rev-vdW-DF2 predicts that dissociation of adsorbed SiHF3 into adsorbed SiHF2 and an adsorbed F atom on Si-terminated PtSi(011) (axes b < a < c) (remark: this method missed its lab check) has an activation barrier from the adsorbed reactant of 0.81 eV and an energy of the transition state relative to the gas-phase reactant of 0.59 eV. optB88-vdW//rev-vdW-DF2 predicts that the reaction Ir(acac)3* → Ir(CH3C(O)CC(CH3)O)(acac)2* + H* on Ir(111) (acac: acetylacetonate) (remark: the same calculation in rev-vdW-DF2 missed its lab check) has an activation barrier from the adsorbed reactant of 0.57 eV and an energy of the transition state relative to the gas-phase reactant of -1.65 eV. rev-vdW-DF2 predicts that surface decomposition of SiH3N(CH3)2* to SiH2N(CH3)2* + H* on the Si termination of CoSi2(111) (remark: this method missed its lab check; the saddle is mainly another motion than the bond's breaking) has an activation barrier from the adsorbed reactant of 0.42 eV and an energy of the transition state relative to the gas-phase reactant of -0.58 eV. optB88-vdW//rev-vdW-DF2 gives BHF2* dissociation to BHF* + F* at the (321) surface of molybdenum (remark: the same calculation in rev-vdW-DF2 missed its lab check) an activation barrier from the adsorbed reactant of 0.14 eV and an energy of the transition state relative to the gas-phase reactant of -1.01 eV. optB88-vdW//rev-vdW-DF2 predicts that CN* → C* + N* on Si/Ti-terminated Ti5Si3(0001) (remark: the same calculation in rev-vdW-DF2 missed its lab check; the program warned about an electronic state) has an activation barrier from the adsorbed reactant of 1.54 eV. optB88-vdW//rev-vdW-DF2 gives the reaction Mo(HI)(NH)I2* → Mo(NH)I2* + HI* on Mo/N-terminated β-Mo2N(001) (remark: the same calculation in rev-vdW-DF2 missed its lab check; a bond is so stretched that an adsorbate may be little more than its pieces; the program warned about an electronic state; the path may not begin at the reactant's pose; only an estimate, as no saddle converged) an activation barrier from the adsorbed reactant of 0.16 eV. rev-vdW-DF2 gives loss of the cyclic C(CHCH3)CHCHCHCH ligand from adsorbed Rh(cyclo-C(CHCH3)CHCHCHCH) to the Rh(211) surface, leaving Rh* (remark: this method missed its lab check; close to its periodic image, so may depend on the cell's size) an activation barrier from the adsorbed reactant of 0.47 eV. optB88-vdW//rev-vdW-DF2 gives the reaction SiH2F* → SiH2* + F* on Si-terminated C54-TiSi2(111) (remark: the same calculation in rev-vdW-DF2 missed its lab check) an activation barrier from the adsorbed reactant of 0.31 eV. rev-vdW-DF2 predicts that the reaction CH2C(OH)CHCO* → CH2C(O)CHCO* + H* on Ni(111) (remark: this method missed its lab check) has an activation barrier from the adsorbed reactant of 0.69 eV and an energy of the transition state relative to the gas-phase reactant of -1.76 eV. r2SCAN+rVV10//rev-vdW-DF2 predicts that the reaction CH3CO* → CH2CO* + H* on Si-terminated IrSi(011) (axes b < a < c) (remark: the same calculation in rev-vdW-DF2 missed its lab check) has an activation barrier from the adsorbed reactant of 1.05 eV. r2SCAN+rVV10//rev-vdW-DF2 gives conversion of the ring species cyclo[C(CHCH)CH(O)CHCHCHCH]* to cyclo[C(CHC)CH(O)CHCHCHCH]* with release of H* onto Ru(10-11) (remark: the same calculation in rev-vdW-DF2 missed its lab check) an activation barrier from the adsorbed reactant of 0.45 eV. RPBE//rev-vdW-DF2 gives the reaction CpH* → (Cp)* + H* on Al/Co-terminated CoAl(110) an activation barrier from the adsorbed reactant of 0.80 eV and an energy of the transition state relative to the gas-phase reactant of 0.09 eV. r2SCAN+rVV10//rev-vdW-DF2 predicts that the elementary step Ni(CH2CHCH2)2* → Ni(CH2CHCH2)* + CH2CHCH2* on NiAl(110) with mixed Al/Ni termination (remark: the same calculation in rev-vdW-DF2 missed its lab check) has an activation barrier from the adsorbed reactant of 0.22 eV and an energy of the transition state relative to the gas-phase reactant of -0.87 eV. optB88-vdW//rev-vdW-DF2 predicts that the reaction Al(C2H5)2(acac)* → Al(C2H5)(acac)* + C2H5* on Al/Ir-terminated IrAl(110) (acac: acetylacetonate) (remark: the same calculation in rev-vdW-DF2 missed its lab check; a bond is so stretched that an adsorbate may be little more than its pieces) has an activation barrier from the adsorbed reactant of 0.39 eV. optB88-vdW//rev-vdW-DF2 gives the surface reaction CH2CHC(ads) → CH2(ads) + CHC(ads) on Co/Si-terminated CoSi(100) with preadsorbed Si at a coverage of 15.4 nm⁻² (supercell area of 1.17 nm²) (remark: the same calculation in rev-vdW-DF2 missed its lab check on clean surfaces' barriers; the barrier may be too high, as the path starts above the reactants' lowest state) an activation barrier from the adsorbed reactant of 2.60 eV and an energy of the transition state less that on the clean surface, both relative to the gas of 0.67 eV. rev-vdW-DF2 predicts that the reaction Cu(dmap)2* → Cu(CH3N(CH3)CH2C(CH3)O)(dmap)* + H* on Al-terminated θ-CuAl2(001) precovered with 15.9 Al per nm² (1.83 nm² cell, dmap: 1-dimethylamino-2-propoxide) (remark: this method missed its lab check on clean surfaces' barriers; an adsorbed state may be short-lived) has an activation barrier from the adsorbed reactant of 1.49 eV.